Calculated properties

Nd₂Cd₆S₉ in P3̄1m was studied in r²SCAN (remark: 4f moments left out), where its net magnetic moment equals 0.00 μB per atom.

Within r²SCAN, RbTeO3 in C2/c is found to have a net magnetic moment of 0.00 μB per atom.

Rb2Cu3Se3 in Cmcm was studied in r2SCAN+rVV10, where its net magnetic moment equals 0.00 μB per atom.

β-trisilicon tetranitride was studied in HSE, where its net magnetic moment equals 0.00 μB per atom.

Within optB86b-vdW, lead(II) perrhenate (PbRe₂O₈) in P3̄m1 is found to have a net magnetic moment of 0.00 μB per atom.

Within r²SCAN, LaTaSi₂N₄S in P6̄c2 is found to have a net magnetic moment of 0.00 μB per atom.

Be₄Si in I4/m was studied in r²SCAN, where its net magnetic moment equals 0.00 μB per atom.

Sc₂ZrGeN in Cmcm was studied in r²SCAN, where its net magnetic moment equals 0.00 μB per atom.

Within r2SCAN+rVV10, CIPS (CuInP2S6) in Cc is found to have a net magnetic moment of 0.00 μB per atom.

Within HSE, Ca₂Ga₂O₅ in Pnma is found to have a net magnetic moment of 0.00 μB per atom.

Bi₂In₂Te₅ in P3̄m1 was studied in vdW-DF-cx, where its net magnetic moment equals 0.00 μB per atom.

Within r²SCAN, ScHfZrN₃ in Imm2 is found to have a net magnetic moment of 0.00 μB per atom.

Within r²SCAN, Sc₃BiSb₂ in Cmcm is found to have a net magnetic moment of 0.00 μB per atom.

Cs₃CuSiPoTe₃ in P2₁2₁2₁ was studied in HSE, where its net magnetic moment equals 0.00 μB per atom.

AgNb₆S₈ in P6̄ was studied in GGA-PBEsol, where its net magnetic moment equals 0.00 μB per atom.

Within r²SCAN, Ti₁₁Ge₄Si in I422 (remark: the magnetic order is undecided) is found to have a net magnetic moment of 0.00 μB per atom.

Within r²SCAN, CdHfN2 in R-3m is found to have a net magnetic moment of 0.00 μB per atom.

Within r2SCAN+rVV10, KLi₂BaBi₂Te₂ in P4mm is found to have a net magnetic moment of 0.00 μB per atom.

Al3O3N in P63/m was studied in HSE, where its net magnetic moment equals 0.00 μB per atom.

Within r²SCAN, ReFeB in Pnma is found to have a net magnetic moment of 0.00 μB per atom.

Within HSE, Li₂PdC₂ in P3̄m1 is found to have a net magnetic moment of 0.00 μB per atom.

Within r²SCAN, Ba₃GaN₃HF in Cc is found to have a net magnetic moment of 0.00 μB per atom.

Within r²SCAN, Fe₂VAl in P4/mmm (remark: the magnetic order is undecided) is found to have a net magnetic moment of 0.00 μB per atom.

Cs₄HgGa₂GeTe₈ in Cc was studied in r²SCAN, where its net magnetic moment equals 0.00 μB per atom.

Be₄Zn₃B₁₂ in Pm3̄n was studied in r²SCAN, where its net magnetic moment equals 0.00 μB per atom.

Within r2SCAN+rVV10, Sn₃SbAs₂ in I4/mmm is found to have a net magnetic moment of 0.00 μB per atom.

RaNiO₃ in P4mm was studied in r²SCAN, where its net magnetic moment equals 0.40 μB per atom.

Sc₁₅Os₅C₁₉ in Cm was studied in r2SCAN+rVV10, where its net magnetic moment equals 0.00 μB per atom.

CaAgNiReO6 in P21 was studied in r2SCAN+U, where its net magnetic moment equals 0.00 μB per atom.

Within GGA-PBEsol, V₂Mo₃H in I4̄m2 is found to have a net magnetic moment of 0.00 μB per atom.

Within r²SCAN, ScGaO₃ in Pna2₁ is found to have a net magnetic moment of 0.00 μB per atom.

K₅Ni₂O₄F in P4/nmm was studied in r2SCAN+U, where its net magnetic moment equals 0.00 μB per atom.